Cd3Te2S (space group Cmc21), light: sun, lifetime: 1, gap: HSE06, bands: semilocal
functional: AMSET (on r2SCAN's bands)
mobility of electrons in the cell: 436.5 cm²/(V s)
mobility of holes in the cell: 18.8 cm²/(V s)

CaIn2P2 (space group P63/mmc), light: sun, lifetime: 1, gap: HSE06, bands: semilocal
functional: AMSET (on r2SCAN's bands)
mobility of electrons in the cell: 253.5 cm²/(V s)
mobility of holes in the cell: 329.0 cm²/(V s)

Mg3ZnO4 (space group Pm-3m), light: 220, lifetime: 1, gap: HSE06, bands: semilocal
functional: AMSET (on r2SCAN's bands)
mobility of electrons in the cell: 247.5 cm²/(V s)
mobility of holes in the cell: 50.0 cm²/(V s)